First-principles data

Sn$_2$Sb (#166)
functional: r²SCAN+rVV10
density: 5.90 g/cm³
energy above competing phases: 30 meV/atom
cohesive energy: 3.22 eV/atom
states at Fermi level: 0.09 per eV per atom

Ti$_4$GeSi$_7$ (#2)
functional: r2SCAN meta-GGA
formation energy: -0.5 eV/atom

Ni$_{12}$OsTa$_7$Te$_{12}$(001) surface (#10), without spin polarization
functional: r²SCAN+rVV10
surface energy: 0.2 J/m2

Rh(NO$_2$)$_3$ (#173)
functional: derived from VASP (r²SCAN) and from the RPA on formation and cohesion (on r²SCAN's orbitals)
disagreement between the RPA's formation energy and the functional's: 0.17 eV per atom

CrF$_2$ (chromium(II) fluoride) (#14)
functional: r²SCAN+U
largest atomic moment: 3.12 μB
magnetisation: 1.19 T
lead of parallel spins over the best other order: 2.3 meV per magnetic atom
experiment: ordered moment 3.96 μB (distorted rutile, for Cr)

Ba$_3$Ta$_4$TcO$_{15}$ (#127)
functional: HSE06 hybrid DFT
theoretical band gap: 2.5 eV

MnGa (Pmma)
functional: r2SCAN meta-GGA
density: 7.26 g/cm³
energy above competing phases: 56 meV/atom
cohesive energy: 3.21 eV/atom
states at Fermi level: 0.47 per eV per atom

Ba2BiFeO6 (Fm-3m)
functional: r²SCAN+U
volume: 14 Å³/atom

MgZnS$_2$ (#122)
functional: r²SCANh
formation energy: -1.3 eV/atom

Ba$_2$MoTcO$_6$ (#139)
functional: r2SCAN meta-GGA
remark: the magnetic order is undecided
magnetic moment: 0.1 μB/atom

YNi2C2 (Pm)
functional: r2SCAN meta-GGA
volume: 12 Å³/atom

Bi$_2$CuInO$_6$ (#55)
functional: r²SCAN+rVV10
magnetic moment: 0.0 μB/atom